DFT results

Q: What does r2SCAN+U give for the (100) surface of calcium molybdenum oxide CaMo2O4 in Fd-3m, cubic (terminated by half a plane of Mo, with 2 O beneath)?
A: The occupied surface-state energy referenced to the valence band top is 0.31 eV, the empty surface state depth below E_C is 1.44 eV and the isotropic surface stress f (tensile positive) is 1.1 N/m.

Q: What does r2SCAN+U give for ilmenite-type ZnMnO3(10-17) surface (O-terminated, with ZnO and Mn beneath)?
A: The occupied surface-state energy referenced to the valence band top is 0.44 eV, the empty surface state depth below E_C is 0.41 eV and the isotropic surface stress f (tensile positive) is 1.4 N/m.

Q: What does r2SCAN give for zinc hexafluorogermanate(0001) surface in R-3, rhombohedral (terminated by half a plane of Zn, with 3 F beneath)?
A: The occupied surface-state energy referenced to the valence band top is 0.56 eV and the isotropic surface stress f (tensile positive) is -0.4 N/m.

Q: What does r2SCAN+U give for the (101) surface of RbMnF4·H2O in C2/c (ending in Rb over FH)?
A: The occupied surface-state energy referenced to the valence band top is 0.32 eV and the isotropic surface stress f (tensile positive) is -0.1 N/m.

Task: estimate the r2SCAN+rVV10 result for the (021) surface of barium indium oxide Ba4In2O7 in Cmcm, orthorhombic (terminated by half a plane of In, with Ba beneath).
Answer: occupied surface-state energy referenced to the valence band top 0.19 eV, empty surface state depth below E_C 0.55 eV and isotropic surface stress f (tensile positive) 0.8 N/m

Q: What does r2SCAN+U give for the (100) surface of orthorhombic LaFeO3 in Pnma (ending in 2 O over La)?
A: The occupied surface-state energy referenced to the valence band top is 0.14 eV and the isotropic surface stress f (tensile positive) is 1.3 N/m.

Q: What does r2SCAN give for chalcopyrite beryllium silicon nitride(110) surface (BeSiN2-terminated, with BeSiN2 beneath)?
A: The occupied surface-state energy referenced to the valence band top is 0.76 eV, the empty surface state depth below E_C is 0.24 eV and the isotropic surface stress f (tensile positive) is -0.7 N/m.

Q: What does r2SCAN give for AgGaGeO4(100) surface in I-4, tetragonal (O-terminated, with O and AgGaGe beneath)?
A: The occupied surface-state energy referenced to the valence band top is 0.50 eV and the isotropic surface stress f (tensile positive) is -0.3 N/m.